DFT results

At the HSE06@PBE level, SnGe<sub>2</sub>SeTe<sub>2</sub> [P3m1, #156] shows a calculated band gap of 0.69 eV.

According to r²SCAN, a V<sub>Ti</sub> (q = 0) center (site 1 of 3) in TiSiC<sub>2</sub> [P3m1, #156] (pure-element reservoirs, 36-atom supercell) has a formation energy of 8.41 eV.

According to r²SCAN, an O<sub>N</sub> center in delta′-Ti<sub>2</sub>N (1 of 10 replaced) has a density of states within about 0.4 eV of the Fermi level of 0.459 states/eV per atom.

At the r2SCAN+D3(BJ) level, rock salt CdO(001) (film 14.1 angstroms in thickness) shows an ionization potential of 4.97 eV.

At the HSE06 level, the (110) surface of Al3PN2 [Cmc21] (5.0 Å film) shows a calculated smallest direct gap of 2.969 eV.

According to r²SCAN, a V<sub>Si</sub> (q = 0) center in orthorhombic PtSi [Pnma, #62] (supercell size: 32 atoms, chemical potential limit: Pt-rich) has a formation energy of -0.83 eV.

At the WC level, CoAuSi<sub>4</sub> [R-3m, #166] shows a density of states within about 0.2 eV of the Fermi level of 0.362 states/eV per atom.

According to LDA, the (010) surface of TaNbW2O8 [Cmmm] (7.0 Å film) has a surface energy of 1.39 J/m².

At the PBEsol level, a neutral Ge vacancy in GeSi3C3Sn [P3m1] (32-atom cell, from the pure elements) (remark: doubtful) shows a formation energy of -1.11 eV.

At the PBEsol level, a S<sub>Zn</sub> (q = 0) center (site 5 of 6) in ordered ZnS<sub>0.5</sub>Se<sub>0.5</sub> [P3m1, #156] (pure-element reservoirs, 36-atom supercell) shows a formation energy of 3.75 eV.

According to r²SCAN, the (110) surface of VNiSi [F-43m] (7.8 Å film) has a largest spin moment on one atom of 1.853 μB.

At the LDA level, the (11-20) surface of Cd2Zn3S3Se2 [R3m] (6.0 Å film) (remark: doubtful: it includes the strain energy of another functional's geometry) shows a surface energy of 0.53 J/m².

According to HSE03, Al3PAs2 [Cm] has a calculated band gap of 2.00 eV.

At the r²SCAN level, a F<sub>N</sub> center (site 2 of 2) in TaNbN [P31m, #157] (1 of 9 replaced) shows a density of states within about 0.4 eV of the Fermi level of 0.439 states/eV per atom.

In the lab, BNbO4 (I41/amd) shows a = 6.214, c = 5.476 Å (zircon type). At the PBEsol level, BNbO<sub>4</sub> [I4<sub>1</sub>/amd, #141] shows a lattice constant a of 6.228 Å and a lattice constant c of 5.472 Å.

At the PBEsol level, B1 LuN(001) (film 11.7 angstroms in thickness) shows a work function of 3.16 eV.